DFT results

FeGa (Pm$\bar{3}$m) by LAK (remark: doubtful: it relaxed to a cell whose proportions differ from the given one's by over 8%) -> density of states within about 0.4 eV of the Fermi energy 0.580 states/eV per atom, electron spin polarization in an energy window around E$_{F}$ -53.43 %, max. atomic spin moment m$_{s}$ 2.767 Bohr magnetons